Q: What does PBEsol give for rhombohedral ordered Sc$_{0.5}$In$_{0.5}$N (R$\bar{3}$m, no. 166) ((0001) plane strained biaxially by +1.5%, remaining dimensions unchanged)?
A: The strain energy is 7.668 meV/atom and the avg. in-plane stress (+ = tension) is 6.960 GPa.

Task: estimate the CHGNet 0.3.0+D3(BJ) (machine-learned potential) result for rhombohedral CoAgO$_{2}$ (R$\bar{3}$m, no. 166) (+0.75% axial strain in the [0001] direction).
Answer: strain energy 0.484 meV/atom and uniaxial stress σ (positive in tension) 1.689 GPa

Q: What does MACE-MPA-0 (machine-learned potential) give for monoclinic ordered Hf$_{0.25}$Ti$_{0.75}$Si (Pm, no. 6) (strained +1.5% in shear between [100] and [010])?
A: The strain energy is 1.534 meV/atom and the σ$_{shear}$ is 2.131 GPa.

Q: What does PBEsol give for orthorhombic SiO$_{2}$ (Ima2, no. 46) (+0.75% axial strain in the [100] direction)?
A: The strain energy is 0.037 meV/atom and the uniaxial stress σ (positive in tension) is 0.122 GPa.

Q: What does PET-OMat-S (machine-learned potential) give for hexagonal Cu$_{2}$Y$_{3}$ (P6$_{3}$/m, no. 176) (+3% isotropic strain within the (11$\bar{2}$0) plane)?
A: The strain energy is 8.183 meV/atom and the avg. in-plane stress (+ = tension) is 1.772 GPa.

Q: What does PET-OMat-S (machine-learned potential) give for Co3PtSi4 (R3) (+1.12% shear strain between [11-20] and [0001])?
A: The strain energy is 0.320 meV/atom and the σ$_{shear}$ is 0.785 GPa.

Q: What does PET-OMAD-S (machine-learned potential) give for FeB4 (Pnnm) (-1.5% biaxial strain in the (010) plane)?
A: The strain energy is 5.058 meV/atom and the avg. in-plane stress (+ = tension) is -7.846 GPa.

Task: estimate the GFN1-xTB (tight binding) result for GaAs (-2% isotropic strain within the (001) plane).
Answer: strain energy 5.242 meV/atom and avg. in-plane stress (+ = tension) -1.802 GPa

Q: What does PBE give for tetragonal ZnCa$_{4}$O$_{5}$ (I4/mmm, no. 139) (+1.5% axial strain in the [001] direction)?
A: The strain energy is 1.421 meV/atom and the uniaxial stress σ (positive in tension) is 2.364 GPa.

Task: estimate the PET-OMAD-S+D3(BJ) (machine-learned potential) result for monoclinic Al$_{4}$GaInN$_{6}$ (Cm, no. 8) (-1.6% isotropic strain within the (100) plane).
Answer: strain energy 5.875 meV/atom and avg. in-plane stress (+ = tension) -5.381 GPa

Q: What does LDA give for Cs2AgScCl6 (P4/mmm) (+0.75% biaxial strain in the (001) plane)?
A: The strain energy is 0.747 meV/atom and the avg. in-plane stress (+ = tension) is 0.621 GPa.

Q: What does PET-OMat-S (machine-learned potential) give for rhombohedral SnMn$_{3}$N (R$\bar{3}$m, no. 166) ((0001) plane strained biaxially by +1.5%, remaining dimensions unchanged) (remark: doubtful)?
A: The strain energy is 3.439 meV/atom and the avg. in-plane stress (+ = tension) is 2.832 GPa.

Q: What does PBEsol give for rhombohedral Bi$_{2}$PdPtY$_{2}$ (R3m, no. 160) (strained +3.38% in shear between [11$\bar{2}$0] and [1$\bar{1}$00])?
A: The strain energy is 3.788 meV/atom and the σ$_{shear}$ is 1.520 GPa.

Q: What does MACE-MPA-0+D3(BJ) (machine-learned potential) give for rhombohedral InZnScO$_{4}$ (R3m, no. 160) (-1% isotropic strain within the (0001) plane)?
A: The strain energy is 2.444 meV/atom and the avg. in-plane stress (+ = tension) is -3.115 GPa.

Q: What does PBEsol give for orthorhombic ordered W$_{0.5}$Mo$_{0.5}$O$_{3}$ (Imma, no. 74) (-0.5% isotropic strain within the (100) plane)?
A: The strain energy is 1.240 meV/atom and the avg. in-plane stress (+ = tension) is -2.157 GPa.

Task: estimate the PET-OMat-S (machine-learned potential) result for rhombohedral FeNi$_{3}$ (R$\bar{3}$m, no. 166) (+1% isotropic strain within the (11$\bar{2}$0) plane).
Answer: strain energy 2.399 meV/atom and avg. in-plane stress (+ = tension) 3.435 GPa